Calculated properties

r2SCAN gives a film of VRh on c-BN(001) an interfacial energy of 3.36 J/m2.

r2SCAN gives a film of Ti on GaSb(001) an interfacial energy of -0.10 J/m2.

r2SCAN predicts that a film of LaB<sub>6</sub> on ZnO(000-1) has an interfacial energy of -0.72 J/m2.

r2SCAN predicts that a film of LaPt<sub>2</sub> on AlGaAs<sub>2</sub>(001) has an interfacial energy of 0.01 J/m2.

r2SCAN gives a film of Hf<sub>3</sub>Si<sub>2</sub> on Si(001), with segregated Au an interfacial energy of 0.89 J/m2.

r2SCAN gives FeB4 on InAlP2(001) an interfacial energy of 1.77 J/m2.

r2SCAN predicts that a film of ScRe<sub>2</sub> on GaN(0001) has an interfacial energy of -1.56 J/m2.

r2SCAN gives TaSi2 on CdS(0001) an interfacial energy of 1.37 J/m2.

r2SCAN gives YB2 on GaN(0001) an interfacial energy of 0.30 J/m2.

r2SCAN predicts that CrB on diamond(110) has an interfacial energy of 4.56 J/m2.

r2SCAN gives a film of Zr<sub>3</sub>Si<sub>2</sub> on Ge(111) an interfacial energy of 0.14 J/m2.

r2SCAN predicts that a film of WB<sub>2</sub> on Si(111) has an interfacial energy of 1.53 J/m2.

r2SCAN gives a film of NbAl<sub>3</sub> on GaAs(001) an interfacial energy of 1.06 J/m2.

r2SCAN predicts that a film of OsO<sub>2</sub> on GaN(10-10) has an interfacial energy of 0.33 J/m2.

r2SCAN predicts that a film of NbCr<sub>2</sub> on SiGe(110) has an interfacial energy of 0.34 J/m2.

r2SCAN predicts that a film of ZrCr<sub>2</sub> on 3C-SiC(001) has an interfacial energy of 1.78 J/m2.

r2SCAN gives ScSn2 on GaP(110) an interfacial energy of 0.40 J/m2.

r2SCAN predicts that a film of Zr<sub>3</sub>Si<sub>2</sub> on Si(001), with segregated S has an interfacial energy of 0.47 J/m2.

r2SCAN predicts that ScCo on α-Ga2O3(0001) has an interfacial energy of -2.13 J/m2.

r2SCAN gives a film of NiSi<sub>2</sub> on Si(110), with segregated Sr an interfacial energy of 0.75 J/m2.

r2SCAN gives Cr3Si on AlAs(110) an interfacial energy of 2.26 J/m2.

r2SCAN gives a film of Pd<sub>2</sub>B on 4H-SiC(0001) an interfacial energy of 1.39 J/m2.

r2SCAN gives TiSi2 on Si(111), with segregated Zn an interfacial energy of 1.31 J/m2.

r2SCAN predicts that a film of Sc<sub>2</sub>Pt on 6H-SiC(000-1) has an interfacial energy of 1.30 J/m2.

r2SCAN gives a film of WSi<sub>2</sub> on Si(110), with segregated Te an interfacial energy of 1.79 J/m2.

r2SCAN predicts that a film of Ag<sub>3</sub>Sn on 6H-SiC(000-1) has an interfacial energy of 1.93 J/m2.

r2SCAN gives a film of Hf<sub>3</sub>Ge<sub>2</sub> on Si(001) an interfacial energy of 0.58 J/m2.

r2SCAN gives a film of TiPt<sub>8</sub> on Ge(001) an interfacial energy of -0.59 J/m2.

r2SCAN predicts that a film of Ni<sub>2</sub>Si on AlP(110) has an interfacial energy of 1.31 J/m2.

r2SCAN gives YPt3 on 6H-SiC(0001) an interfacial energy of 1.00 J/m2.

r2SCAN predicts that a film of Tb on InP(001) has an interfacial energy of -3.36 J/m2.

r2SCAN predicts that a film of Ti<sub>5</sub>Si<sub>3</sub> on GaN(10-10) has an interfacial energy of 0.67 J/m2.